| crystal | case | functional | remark | intensity-weighted band center in the harmonic approximation [cm^-1] |
|---|---|---|---|---|
| amorphous SiO2 with 4.1 OH per nm² | band of the antisymmetric deformation of CH3 bonded to N (2 modes per cell) at the reacting site after the step O-H* + (O)2Hf(NEtMe)2* → (O)3Hf(NEtMe)* + HNEtMe (earlier: Hf(NEtMe)4 binds at O-H and loses NEtMe as HNEtMe, then the grafted group loses NEtMe as HNEtMe to another O-H), 1.5 nm² cell | PBEsol | such values missed their lab check in r2SCAN+rVV10; one small patch, and a learned potential made the glass; the product may have lower forms | 1423 |